Pt1 Ru3 (Pm-3m)
functional: PBE
second-order elastic constant C44: 227.3 GPa
Hill-averaged Poisson ratio: 0.239
longitudinal sound speed in the polycrystalline material: 6.142 km s⁻¹
transverse sound velocity v_t of the polycrystalline aggregate: 3.597 km s⁻¹
θ_D from the mean sound velocity: 490.6 K

HgMg2S3 (P63mc)
functional: MACE-MPA-0 (machine-learned potential)
second-order elastic constant C44: 14.53 GPa